Compound & Symmetry & System & Theory & Remark & Result \\
\hline
cubic perovskite SrFeO3 & Pm-3m & no spin & PBE & doubtful & density of states within about 0.4 eV of the Fermi level 1.192 states/eV per atom \\
VFeCoGe & F-43m & - & SevenNet-l3i5 (machine-learned potential) & - & volume 12 Å³ per atom \\
Bi$_{2}$Sc$_{2}$Se$_{3}$Te$_{3}$ & Cm & external pressure of 1.5 GPa & HSE06 & - & calculated band gap 0.6 eV \\
TiVW$_{2}$ & P2/m & - & PET-OMat-S (machine-learned potential) & - & bulk modulus 207 GPa \\